Co (space group P63/mmc), cleavage through a sheet of interstitial H in the (0001) plane, 6.37 H per nm² or 1 per 3 primitive cells of the plane, neutral cell, cut between atomic planes 1.98 Å apart by r²SCAN on rescaled PBEsol geometries (remark: not checked against measurements) -> relaxed work of separation (both faces together) 3.65 J/m²
Rh (space group Fm-3m), cleavage through a sheet of Al on Rh sites in the (111) plane, 4.0 Al per nm² or 1 per 4 primitive cells of the plane, neutral cell, cut between atomic planes 2.19 Å apart by RPBE on rescaled r²SCAN geometries (remark: not checked against measurements) -> relaxed work of separation (both faces together) 3.64 J/m²